First-principles data

- SrLa2Cu2O7 (I4mm): r²SCAN relative mass loss Δm/m0 for the first O₂ release step 1.6 %
- CoNi₃Si₄ (Pm, no. 6): r²SCAN shear modulus 91 GPa, Young's modulus E 236 GPa
- Al₂Ca₃Hf₂O₁₂Si (I4₁/acd, no. 142): HSE calculated min. direct gap 6.34 eV
- CdIn₄S₄Se₄Zn (Pm, no. 6): r2SCAN+rVV10 bulk modulus B0 40 GPa
- Al₂CdSb₄Si (I4̄2m, no. 121): r2SCAN+rVV10 crystallographic density Dx 4.80 g/cc, E_hull (compound itself excluded from the hull) 44 meV atom⁻¹, cohesive energy Ec 3.19 eV atom⁻¹
- Ga₂Hg₂Pt₂Rh (I4/mmm, no. 139): GGA-PBEsol crystallographic density Dx 15.26 g/cc, E_hull (compound itself excluded from the hull) 91 meV atom⁻¹, DOS at EF 0.36 per eV per atom
- ClLuO₄W(001) surface (P4/nmm, no. 129): r²SCAN surface energy σ 0.31 J/m^2
- AlPt₅Si₇Zn₂ (R3m, no. 160): r²SCAN atomic volume 16.1 Å³ per atom
- BiGe₂Ir₃TaTiV (Cm, no. 8): r²SCAN magnetic moment 0.00 μB/atom
- CaS₄Sc₄Si₄SrY₂ (P2₁/m, no. 11): r²SCAN surface energy γ of the lowest-energy face in its most stable termination 0.41 J/m^2, work function Φ for the most stable facet and termination 1.77 eV
- Cr₃Mg₂N₅ (Cmc2₁, no. 36): r²SCAN atomic volume 11.6 Å³ per atom
- AsBiO₃ (Pna2₁, no. 33): r²SCAN enthalpy of formation -1.30 eV atom⁻¹
- Si15O8N14 (Cmc21), neutral N vacancy, N-rich: r²SCAN defect formation energy 5.84 eV
- CdHgInO₁₄Ta₃Tl₂ (P1̄, no. 2): r2SCAN+rVV10 magnetic moment 0.00 μB/atom
- CaLa₅N₂₁OSi₁₂ (Cm, no. 8): an estimate of Ce³⁺'s light (r2SCAN+U ΔSCF and a learned potential's force constants) estimated Ce³⁺ Stokes shift 0.41 eV, estimated FWHM of each of the two Ce³⁺ emission bands at 300 K 273 meV
- AuKLa₂O₄ (P3̄m1, no. 164): derived from the study of a defect (r2SCAN, against HSE06's band edges), and from the study of self-trapping (r2SCAN, with the carrier's self-interaction removed) hole-to-proton replacement energy -0.66 eV